DFT results

PET-MAD run on Au12Pd5Ba2 (R-3m), temperature: 900 finished: difference between the largest and the smallest expansion along the cell's axes, from 300 K to 900 K, in dynamics under a universal potential = 3.6 10⁻⁶/K
r2SCAN+rVV10 run on (011)-oriented LaGeS3 surface (P21/c) finished: surface energy = 0.55 J/m2
r²SCAN run on ZnTi (Fd-3m) finished: bulk modulus = 119 GPa
r2SCAN+rVV10 run on PtCd3Hg8Te8S4 (Cm) finished: largest atomic moment = 0.53 μB, magnetisation = 0.00 T, lead of parallel spins over the best other order = -36 meV per magnetic atom
r²SCAN run on Hf3Y (Pm-3m) finished: bulk modulus = 78 GPa
r²SCAN run on perovskite SrIrO3 (Pnma), (010) surface, slab: large finished: adsorption energy of H by r2SCAN = -1.10 eV
r2SCAN+U run on Ba2Fe6O11 (Pnnm), interstitial F finished: binding energy of one added F atom = 2.00 eV, volume that one added F atom takes up = -0.2 Å³, change of the cell's net moment with one F atom added = 1 μB
r²SCAN run on (101)-oriented Sc4Se3S2 surface (C2/m) finished: surface energy = 0.53 J/m2
r2SCAN, against HSE06's band edges run on calcium orthostannate (Pbam), Sc on the Sn site finished: defect's acceptor level, above the valence-band top = 1.30 eV, defect's deepest level, from the nearer band edge = 1.30 eV
HSE06+D3 run on Te2O5 (P21) finished: net magnetic moment = 0.00 μB/atom
RPBE run on (110)-oriented CrW8 surface (I4/mmm) finished: adsorption energy of O by RPBE = -1.80 eV, adsorption energy of C by RPBE = 0.14 eV, adsorption energy of C less that of O by RPBE = 1.94 eV
rev-vdW-DF2 run on InBiSe3 (P-3m1), non-spin-polarized finished: volume = 27.9 Å³/atom
r²SCAN run on (130)-oriented CoTi4N2 surface (Cmcm) (remark: on (130), with the saddle 0.35 eV below the gas) finished: barrier to splitting gaseous H2 in r2SCAN = 0 eV
r²SCAN run on In7Ba2Ge (P-4m2) finished: formation energy = -0.47 eV/atom
the study of a defect (r2SCAN, against HSE06's band edges) run on SiB3 (Imma), Al on Si's site finished: defect's formation energy in mid-gap, under the growth that favours it = 1.28 eV
r²SCAN run on kesterite SnBeCu2S4 finished: net magnetic moment = 0.00 μB/atom